Calculated properties

orthorhombic WSnSSe3 (Pmn2_1) by TASK → computed bandgap 0.00 eV
YCdInO4 (R3m), on the lattice of ScCdInO4 by hybrid DFT (HSE06) → computed bandgap 2.70 eV